First-principles data

[r2SCAN meta-GGA] BaSnTe2 (R-3m), (10-14) surface: IP = 4.32 eV
[r2SCAN meta-GGA] CuBS2(110) (Pmc21, No. 26): IP = 5.33 eV
[r2SCAN meta-GGA] Ga4Ge3O12(20-1) (C2/m, No. 12): IP = 6.47 eV
[r2SCAN+rVV10] BiScTe3 (Pnma), (001) surface: IP = 5.18 eV
[r2SCAN meta-GGA] NiPtO3(11-20) (R3c, No. 161): IP = 6.35 eV
[r2SCAN meta-GGA] Sr3Ta2O8 (I41/a), (101) surface: IP = 5.99 eV
[r2SCAN+rVV10] La3RuON4(101) (P4/mbm, No. 127): IP = 2.08 eV
[r2SCAN meta-GGA] NiAs-type VTe (P63/mmc), (10-12) surface: IP = 4.24 eV
[r2SCAN meta-GGA] HfZrRuPtSnTe(010) (Pmm2, No. 25): IP = 3.82 eV
[r2SCAN+rVV10] Ag2Mg2CdSe4 (R-3m), (10-17) surface: IP = 5.53 eV
[r2SCAN meta-GGA] Y2PtTe2(0001) (R-3m, No. 166): IP = 5.84 eV
[r2SCAN+U] MgNiTiO(PO4)2 (Pnma), (001) surface: IP = 7.21 eV